clean InAs(001) with the β2(2×4) reconstruction, neutral P atom on As's site, surface supercell of 2.96 nm² by r²SCAN+rVV10 (remark: this method missed its lab check) => E_seg, 7th atomic layer → surface layer, negative if favorable 0.19 eV, segregation energy from the seventh atomic layer to the third atomic layer (a fourfold site) (negative if favourable) -0.07 eV, segregation energy from the seventh atomic layer to the third atomic layer (a threefold site next to one anion) (negative if favourable) 0.20 eV, E_seg, 7th → 5th atomic layer, negative if favorable -0.04 eV